{"compound": "ZrGd₂O₅", "space_group": "No. 63", "system": "(0 0 1) facet, 5.4 Å film", "method": "DFT (PBEsol)", "average nearest-neighbour interatomic distance [Å]": 2.087, "z_max − z_min of the slab's atomic positions [Å]": 3.587, "shortest interatomic distance [Å]": 1.993}
{"compound": "Sr2AuCu", "space_group": "P21/m", "method": "PET-MAD-S 1.6 (machine-learned potential)", "lowest zone-center optical phonon frequency (negative if imaginary) [cm⁻¹]": 49.55}
{"compound": "Hg₂MgTe₃", "space_group": "No. 9", "method": "DFT (PBEsol)", "lowest zone-center optical phonon frequency (negative if imaginary) [cm⁻¹]": 19.63}
{"compound": "AlCuCa", "system": "(100)-cut slab, about 14 Å thick (on the ordered crystal's own axes), with Zn for the outermost Cu", "method": "r2SCAN meta-GGA", "N(E) within ~0.2 eV of EF [states/eV per atom]": 0.446}